DFT results

We ran optB88-vdW//rev-vdW-DF2 on CH3CH2OH* + Cl* -> CH3CH2O* + HCl* on Rh (111) (remark: the same calculation in rev-vdW-DF2 missed its lab check; a lower path, on which other bonds change too, may exist) and found that its E_act vs. separately adsorbed reactants is 1.68 eV.

When the reaction NH2* + O* → NH* + OH* on Ni(111) is calculated with optB88-vdW//rev-vdW-DF2 (remark: the same calculation in rev-vdW-DF2 missed its lab check), the E_act vs. separately adsorbed reactants is 1.06 eV.

We ran RPBE//rev-vdW-DF2 on the formation of Ir(CH3CH(CH2)CH3)F5* and Al(CH3CH(CH2)CH3)2F* from IrF5* and Al(CH3CH(CH2)CH3)3F* on the Al/Ir-terminated IrAl(110) slab (remark: a bond is so stretched that an adsorbate may be little more than its pieces; the path may rise further; the barrier may be far too high, as the path may not begin at the reactant's lowest pose; the path may not begin at the reactant's pose; only an estimate, as no saddle converged) and found that its E_act vs. separately adsorbed reactants is 3.09 eV.

We ran rev-vdW-DF2 on the reaction RuCp2* + H* → Ru(Cp)* + CpH* on Ru(0001) precovered with 7.5 H per nm² (cell cross-section 1.59 nm^2) (remark: this method missed its lab check on clean surfaces' barriers; the path may rise further; only an estimate, as no saddle converged) and found that its E_act vs. separately adsorbed reactants is 2.04 eV.

When TaI* + H* → Ta* + HI* on an Al-terminated Al3Ta(110) slab is calculated with rev-vdW-DF2 (remark: this method missed its lab check; a lower minimum lies just before the saddle), the E_act vs. separately adsorbed reactants is 2.08 eV.

When cyclo[CCH2CH2CHCCHCH2CH]* + O* → cyclo[CCCH2CH2CCHCH2CH]* + OH* on Ir(111) is calculated with r2SCAN+rVV10//rev-vdW-DF2 (remark: the same calculation in rev-vdW-DF2 missed its lab check), the E_act vs. separately adsorbed reactants is 1.33 eV.

When the reaction Mo(N(CH3)2)* + O* → Mo(CH3NCH2)* + OH* on Mo(110) is calculated with rev-vdW-DF2 (remark: this method missed its lab check), the E_act vs. separately adsorbed reactants is 1.48 eV.

When the reaction Ta(NH)Br3* + H* → Ta(NH)Br2* + HBr* on N-terminated ε-TaN(10-11) is calculated with RPBE//rev-vdW-DF2 (remark: the path may rise further; only an estimate, as no saddle converged), the E_act vs. separately adsorbed reactants is 4.03 eV.

When the elementary step Al(CH3)2ClF* + RuF4* → Ru(CH3)F4* + Al(CH3)ClF* on Al-terminated RuAl(100) is calculated with optB88-vdW//rev-vdW-DF2 (remark: the same calculation in rev-vdW-DF2 missed its lab check; the barrier may be too low, as DFT didn't follow the whole path), the E_act vs. separately adsorbed reactants is 0.99 eV.

When the reaction of adsorbed MoCl5 with adsorbed H to form adsorbed MoCl4 and adsorbed HCl on the Si-terminated (112) surface of MoSi2 in the tetragonal structure is calculated with r2SCAN+rVV10//rev-vdW-DF2 (remark: the same calculation in rev-vdW-DF2 missed its lab check; only an estimate, as no saddle converged), the E_act vs. separately adsorbed reactants is 2.03 eV.

We ran r2SCAN+rVV10//rev-vdW-DF2 on the reaction Ni(dmap)2* + H* → Ni(dmap)* + Hdmap* on Ni-terminated δ-Ni2Si(100) (axes b < a < c) (Hdmap: 1-dimethylamino-2-propanol, dmap: 1-dimethylamino-2-propoxide) (remark: the same calculation in rev-vdW-DF2 missed its lab check; may include the slab's own magnetism; a lower path, on which other bonds change too, may exist; only an estimate, as no saddle converged) and found that its E_act vs. separately adsorbed reactants is 0.88 eV.

When the step in which adsorbed Al(CH3)2Cl2 and adsorbed RhCl2 react to give adsorbed Al(CH3)Cl2 and adsorbed Rh(CH3)Cl2 on Al/Rh-terminated RhAl(110) is calculated with rev-vdW-DF2 (remark: this method missed its lab check; a lower path, on which other bonds change too, may exist), the E_act vs. separately adsorbed reactants is 1.10 eV.

We ran optB88-vdW//rev-vdW-DF2 on the reaction Ir(C2H4)2(Cp)* + H* → Ir(C2H4)2* + CpH* on Si-terminated IrSi(011) (axes b < a < c) (remark: the same calculation in rev-vdW-DF2 missed its lab check; an adsorbed state has a lower form, perhaps behind a barrier; the path may rise further; only an estimate, as no saddle converged) and found that its E_act vs. separately adsorbed reactants is 1.09 eV.

We ran r2SCAN+rVV10//rev-vdW-DF2 on the reaction of adsorbed Al(CH3)2Cl with adsorbed Ti(CH3)Cl3 to give adsorbed Al(CH3)2Cl2 and adsorbed Ti(CH3)Cl2 on Al-terminated γ-TiAl(110) (remark: the same calculation in rev-vdW-DF2 missed its lab check; the saddle is only one stage's, and another may be higher; DFT didn't follow the whole path; the slab's lower magnetic state isn't used) and found that its E_act vs. separately adsorbed reactants is 1.06 eV.

When HCl* + O* → OH* + Cl* on NiSi (111), mixed Ni–Si terminated surface is calculated with r2SCAN+rVV10//rev-vdW-DF2 (remark: the same calculation in rev-vdW-DF2 missed its lab check), the E_act vs. separately adsorbed reactants is 0.01 eV.